DFT results

AgC₃Ti₄ [P6₃/mmc, #194] | r2SCAN | energy of formation -0.78 eV/atom
Ag₃BaSb₂ [C2/m, #12] | r2SCAN+rVV10 | energy of formation -0.46 eV/atom
ZrZn3 [P63/mmc] | LDA | energy of formation -0.32 eV/atom
chalcopyrite As₂MgSn | HSEsol | energy of formation -0.38 eV/atom
Cu₈Ho₈Pb₇Sr [Fmm2, #42] | r2SCAN | energy of formation -0.30 eV/atom
HfMo₇Nb₈O₃₂ [Fmm2, #42] | r2SCAN+U | energy of formation -2.68 eV/atom
Au₃GaY [Pnma, #62] | r2SCAN | energy of formation -0.63 eV/atom
AlO₆PrTe [P-31c, #163] | r2SCAN | energy of formation -2.54 eV/atom
Li₄O₅W [I4, #79] | HSE06 | energy of formation -2.21 eV/atom
B₄Ti₃Zn [Pmmm, #47] | r2SCAN | energy of formation -0.90 eV/atom
ScNiGa [Pnma] | r2SCAN | energy of formation -0.68 eV/atom
Al5As3S3 [Cm] | r2SCAN+rVV10 | energy of formation -0.86 eV/atom